Crystal  Space group  System  Functional  Result
NdTh8  #139  (001) face  DFT (r2SCAN)  work function 3.32 eV
Li2Fe(CO3)2  #14  -  hybrid DFT (HSE06)  computed least direct gap 4.27 eV
ZrCo6Ge6  #191  (11-20) face, spin polarization neglected  DFT (r2SCAN)  work function 4.59 eV
W7Cr  Im-3m  -  OFR2  volume 15.2 Å³/atom